RbW2O6 (Fm-3m) by DFT (PBEsol) → atomic volume 13.1 Å^3/atom
WNbS2Se2 (P3m1), (0001) in-plane biaxial strain of +3% by GFN1-xTB (tight binding) → atomic volume 18.5 Å^3/atom